a-HfO2/a-In2O3 stack, In vacancy with added 3 H (charge +6; 3.0 Å into the amorphous In2O3 from the interface; nearest its centre are H at 0.9 Å, O at 1.0 Å and O at 2.0 Å) in a stack | PBEsol on HSE06 geometries (remark: atoms' shifts narrowly missed their lab check; one small model of the interface; includes a wider rearrangement of the stack; an unsure alignment) | initial-state In 3d binding-energy shift caused by the defect (one atom 2.9 Å from the defect's centre): 0.72 eV | initial-state O 1s binding-energy shift caused by the defect (one atom 3.1 Å from the defect's centre): 0.49 eV | initial-state In 3d binding-energy shift caused by the defect (one atom 3.2 Å from the defect's centre): 0.74 eV | initial-state In 3d binding-energy shift caused by the defect (one atom 3.3 Å from the defect's centre): 0.58 eV | initial-state O 1s binding-energy shift caused by the defect (one atom 3.5 Å from the defect's centre): 0.47 eV | initial-state In 3d binding-energy shift caused by the defect (one atom 3.5 Å from the defect's centre): 0.54 eV